With B3LYP-D4/C-PCM with 12 explicit outer waters, we obtain for the [Cu(C5H7NO4)(H2O)]⁻ anion in water (T-shaped, singlet, ligand bound by 1 amine N and 1 carboxyl O; ligand, in any protonation state: L-glutamate) a mean Cu–N_amine distance of 1.948 angstrom, an average bond distance between Cu and the carboxyl O of the ligand of 2.497 angstrom, a d_avg(Cu–OH₂) of 1.938 angstrom, a number of H-bonds donated to outer-shell waters of 3 and a hydrogen-bond number NHB (donor: outer waters, acceptor: solute) of 9.